{"compound": "MgSiO₃", "space_group": "Pbcn", "method": "r2SCAN0", "computed energy gap [eV]": 7.93, "lab value": "MgSiO3 (enstatite, Pbca): band gap = 8.8 eV (300 K, normal-incidence specular reflectance)"}